a regular Si-Si bond decorated with 2 Cl near the Si(001)/nitrided SiO2 interface (located in Si, interface 1 at a distance of 1.2 Å) was studied in HISS (remark: one site in one model; one charge is only metastable; the defect moves or rebonds away from this site; the same calculation in HSE06 missed its lab check), where its +1/0 trap level above the silicon valence band edge equals -0.46 eV and its 0/-1 trap level above the silicon valence band edge equals 2.00 eV.
Within TASK, interstitial H near the HfSiO4/Si(001) interface (7.9 Å deep on the Si side of interface 2, lower Si(001)/HfSiO4, 2 Si bonds at q = +1, 1 Si bonds at q = -1) (remark: one site in one model; the same calculation in HSE06 missed its lab check) is found to have a +1/-1 trap level above the silicon valence band edge of 0.62 eV.